DFT results

We ran DFT (r2SCAN) on the (101) surface of AlSi2 in I41/amd and found that its surface energy is 0.95 J m-2.